- cubic diamond (C), complex formed by a substitutional O impurity and a substitutional Sn impurity, charge +1, Cs symmetry: r2SCAN mean distance from O to 2 C neighbours (for the defect's O) 1.453 Å, net spin moment 1 μB